Crystal	System	Theory	Remark	¹⁷O quadrupolar coupling constant C_Q [MHz]	Asymmetry ηQ of the quadrupole coupling tensor
melt-quenched amorphous InGaZnO4 (quench rate 270 K/ps)	O atom (neighbours Ga at 1.82 Å (which has 3 O), Ga at 1.95 Å (5 O), In at 2.12 Å (5 O); 2.63 Å from the defect) at an O vacancy holding two H (charge 0; as two H on metals; the missing O was bonded to 2 Ga and 1 Zn; nearest metals Zn at 1.8 Å, Ga at 2.0 Å, Ga at 2.2 Å, In at 3.6 Å and Zn at 3.7 Å)	LAK on r2SCAN geometries	such values missed their lab check; a learned potential made the glass; includes a lasting rearrangement of the glass	3.74	0.61